{"formula": "bare TiN(100)", "case": "reaction Co(iPr-amd)2 → C16H33CoN4* + H* (by C-H scission, with the H going to the surface's N; Co(iPr-amd)2 = bis(N,N'-diisopropylacetamidinato)cobalt), 1.78 nm² cell", "xc": "r2SCAN+rVV10", "remark": "not checked against measurements", "reaction energy from the separated reactants to the adsorbed products [eV]": -1.68}
{"formula": "amorphous HfO2 surface bearing 6.7 OH groups per nm²", "case": "reaction [CH3S]* + HfCl4 → Cl* + [CH3S]HfCl3 at a full inhibitor layer of methanethiol (bound by MeSH + OH* → CH3S* + H2O; 3.3 per nm²), A = 1.19 nm² per cell", "xc": "HSE06-D3(BJ)//r2SCAN+rVV10", "remark": "not checked against measurements; in the adsorbed product the ligand only bridges to the surface; one patch of a glass that a learned potential made", "reaction energy from the separated reactants to the adsorbed products [eV]": -1.37}
{"formula": "clean (0001) facet of Ru", "case": "reaction C8H18O3P* + H2O → OctPO3H2 + OH* at a full inhibitor layer of octylphosphonic acid (bound by OctPO3H2 → PC8H18O3* + ½ H2; 5.7 per nm²), A = 1.57 nm² per cell", "xc": "r2SCAN+rVV10", "remark": "this method missed its lab check on layers' densities and losses; other bonds change too", "reaction energy from the separated reactants to the separated products [eV]": 2.16}
{"formula": "amorphous SiO2 surface bearing 4.1 OH groups per nm²", "case": "reaction C8H11O2Si* + H2O → C8H12O3Si + H* at a full inhibitor layer of trimethoxy(phenyl)silane (bound by SiPh(OMe)3 + H* → SiC8H11O2* + CH4O; 2.1 per nm²), A = 1.45 nm² per cell", "xc": "rev-vdW-DF2//r2SCAN+rVV10", "remark": "r2SCAN+rVV10 missed its lab check on layers' densities and losses; one patch of a glass that a learned potential made; the slab has a lower form", "reaction energy from the separated reactants to the adsorbed products [eV]": -0.10, "reaction energy from the separated reactants to the separated products [eV]": 0.72, "energy required to desorb the gaseous product [eV]": 0.82}
{"formula": "clean (110) facet of W", "case": "reaction [C7H5O2]* + MoCl5 → Cl* + [C7H5O2]MoCl4* at a full inhibitor layer of benzoic acid (bound by PhCOOH → C7H5O2* + ½ H2; 2.0 per nm²), A = 1.48 nm² per cell", "xc": "optB88-vdW//r2SCAN+rVV10", "remark": "not checked against measurements", "reaction energy from the separated reactants to the adsorbed products [eV]": -1.64}
{"formula": "bare Cu(111)", "case": "reaction C4H9S* + H2 → Et2S + H* at a full inhibitor layer of diethyl sulfide (bound by Et2S → C4H9S* + ½ H2; 2.7 per nm²), 1.48 nm² cell", "xc": "optB88-vdW//r2SCAN+rVV10", "remark": "r2SCAN+rVV10 missed its lab check on layers' densities and losses; other bonds change too", "reaction energy from the separated reactants to the separated products [eV]": 0.03, "energy required to desorb the gaseous product [eV]": 0.90}